Crystal	Space group	Method	Hole mass (harmonic mean over directions) [m_e]	Shear modulus (Hill average) [GPa]	Young's modulus (Hill average) [GPa]	Highest zone-centre vibration of the computed cell [cm⁻¹]	Energy of mixing from HgZnSeTe and HgZnSeS in the P3m1 structure [meV/atom]	Poisson's ratio (Hill average)
Hg3Zn3Se3Te2S	P31m	r2SCAN+D3(BJ)	0.135	19.28	51.82	284.6	-8.023	0.344